{"compound": "MgCdSi2P4", "space_group": "Pc", "method": "HSE06", "computed band-gap energy [eV]": 2.35}
{"compound": "Mg₃Li₂NaN₃", "space_group": "I4̄m2", "method": "HSE06", "computed min. direct gap [eV]": 2.92}